Computed values

When tetragonal ZnIn₂SnP₄(110) surface (No. 121) is calculated with DFT-r2SCAN, the surface energy per unit area is 0.76 J/m².
We ran DFT-PBEsol on the (110) surface of Ti3P (Pnma) and found that its surface energy per unit area is 2.25 J/m².
We ran DFT-PBEsol on the (001) surface of Mg2Pd5P2 (P4/mmm) and found that its surface energy per unit area is 1.24 J/m².
We ran DFT-r2SCAN on hexagonal ZrTa₂GaC₂(10-11) surface (No. 194) and found that its surface energy per unit area is 2.30 J/m².
When hexagonal zirconium monotelluride(21-31) surface (No. 187) is calculated with DFT-r2SCAN, the surface energy per unit area is 0.95 J/m².
When cubic Zr₃NbO(310) surface (No. 221) is calculated with DFT-r2SCAN, the surface energy per unit area is 1.93 J/m².
When hexagonal Y₃Ni₂RuAl₃(21-30) surface (No. 189) (nonmagnetic calculation) is calculated with DFT-r2SCAN, the surface energy per unit area is 1.51 J/m².
We ran DFT-r2SCAN on cubic Ba₃SrO₄(210) surface (No. 221) and found that its surface energy per unit area is 0.63 J/m².